Computed values

low-density a-InGaZnO₄ (ρ = 5.24 g/cm³), Zn atom (bonded to 3 O and 1 H; to 4 O without the defect; 1.71 Å from the defect) at interstitial H (charge -1; as H on metal; nearest metals Zn at 1.6 Å, Zn at 1.7 Å, In at 3.3 Å, Zn at 3.4 Å and Zn at 3.4 Å) by r2SCAN meta-GGA (remark: such values missed their lab check; a learned potential made the glass; usually not the lowest form at this charge) → quadrupole coupling C_Q of ⁶⁷Zn -14.4 MHz, field-gradient asymmetry η 0.54